DFT results

[LDA] CuAg4Al (space group Pm): V/N = 15.2 Å3/atom
[LDA] Ge5Si (space group #156), P atom occupying a Si lattice site (PSi) (site 2 of 2), 1 in 6 (remark: doubtful: it includes the strain energy of another functional's geometry): energy of substitution = 0.42 eV
[r2SCAN+rVV10] CsFeS2 (cesium iron sulfide) (space group #44), neutral Fe vacancy (VFe), 32-atom cell: M_tot per cell = 2 Bohr magnetons, maximum site-projected spin moment = 3.269 Bohr magnetons
[PET-OMAD-S (machine-learned potential)] Ga3PBi2 (space group #44), (100) face, 6.4 Å film: γ_surf = 0.43 J/m²